Q: What does hybrid DFT (HSE06) give for NiAu5Ag2 intermetallic [I4/mmm, tetragonal]?
A: The calculated band gap is 0.00 eV.

Task: estimate the hybrid DFT (HSE06) result for the strontium hafnium oxide Sr4Hf3O10 [I4/mmm, tetragonal] (-1% isotropic strain within the (110) plane).
Answer: calculated band gap 5.20 eV